First-principles data

Calculations on monoclinic 6H-perovskite Ba3CaIr2O9 (001) (top layer Ca, then BaO3) with DFT (r2SCAN) yield a workfunction of 0.9 eV.
Calculations on the (010) surface of Ca3MgIn [Cmcm] (ending in 2 Ca over MgIn) with DFT (r2SCAN) yield a workfunction of 2.7 eV.